Computed values

formula & system & theory & average DOS within approximately ±0.2 eV of the Fermi level [states/eV per atom] & E(ε) − E(0) [meV atom⁻¹] & average in-plane stress (tensile positive) [N/m] \\
\hline
MoNbSe4 & 2D form, +1.6% biaxial strain in its plane & PBEsol & 0.595 & 5.350 & 1.814 \\